Computed values

At the DFT-r2SCAN level, a Zn atom (neighbours O at 1.89, 1.98, 2.04 and 2.07 Å; nearest metal Ga at 2.70 Å; 3.66 Å from the defect) at an O vacancy (charge +2; the missing O was bonded to 2 In and 1 Ga; nearest metals In at 2.3 Å, In at 2.3 Å, Ga at 3.2 Å, Ga at 3.3 Å and Ga at 3.3 Å) in amorphous In-Ga-Zn-O (In:Ga:Zn = 1:1:2) (remark: not checked against measurements; a learned potential made the glass; includes a lasting rearrangement of the glass; without the cell's charged background, about 0.2 eV higher per unit of positive charge; with the core hole its sign may differ) shows an initial-state Zn 1s core-level shift (CLS) from the mean Zn binding energy in the defect-free film of -0.11 eV and a change in the atom's initial-state Zn 1s binding energy on introducing the defect of -0.72 eV.